First-principles data

* Tl3ErBi2S6 [C2/m]: r2SCAN+rVV10 distance between the nearest erbium and sulfur atoms 2.73 angstrom, distance between the nearest bismuth and sulfur atoms 2.82 angstrom, distance between the nearest thallium and sulfur atoms 3.16 angstrom
* LiAgPo [F-43m]: r2SCAN+rVV10 distance between the nearest silver and polonium atoms 2.92 angstrom, distance between the nearest lithium and polonium atoms 2.92 angstrom
* NaTl2AlBr6 [P-3m1]: r2SCAN+rVV10 distance between the nearest aluminum and bromine atoms 2.51 angstrom, distance between the nearest sodium and bromine atoms 2.86 angstrom, distance between the nearest thallium and bromine atoms 3.33 angstrom
* KAgCeBr6 [P-31c]: r2SCAN+rVV10 distance between the nearest cerium and bromine atoms 2.80 angstrom, distance between the nearest silver and bromine atoms 2.85 angstrom, distance between the nearest potassium and bromine atoms 3.20 angstrom
* Sr2NpO5(OH) [P1]: r²SCAN distance between the nearest oxygen and hydrogen atoms 0.98 angstrom, distance between the nearest neptunium and oxygen atoms 1.91 angstrom, distance between the nearest strontium and oxygen atoms 2.47 angstrom
* Ta4Nb3V [P4/mmm]: r²SCAN distance between the nearest tantalum and vanadium atoms 2.78 angstrom, distance between the nearest tantalum and niobium atoms 2.85 angstrom
* Ca2Fe6P5 [I4/mmm]: r²SCAN distance between the nearest iron and phosphorus atoms 2.26 angstrom, distance between the nearest calcium and phosphorus atoms 3.10 angstrom
* La2PdPt2 [Immm]: r²SCAN shortest Pt–Pt distance 2.76 angstrom, distance between the nearest palladium and platinum atoms 2.91 angstrom, distance between the nearest lanthanum and platinum atoms 3.02 angstrom
* CaSnGe2O6 [C2/c]: r²SCAN distance between the nearest germanium and oxygen atoms 1.71 angstrom, distance between the nearest tin and oxygen atoms 2.09 angstrom, distance between the nearest calcium and oxygen atoms 2.26 angstrom
* C14H11ClN2O [P-1]: r2SCAN+rVV10 distance between the nearest carbon and chlorine atoms 1.74 angstrom
* K7NbP4 [Pmn2_1]: r2SCAN+rVV10 distance between the nearest niobium and phosphorus atoms 2.40 angstrom, distance between the nearest potassium and phosphorus atoms 3.08 angstrom, shortest K–K distance 3.17 angstrom
* Y2CuSiI2 [P3m1]: r2SCAN+rVV10 distance between the nearest copper and silicon atoms 2.36 angstrom, distance between the nearest yttrium and copper atoms 2.94 angstrom, distance between the nearest yttrium and silicon atoms 2.96 angstrom, distance between the nearest yttrium and iodine atoms 3.12 angstrom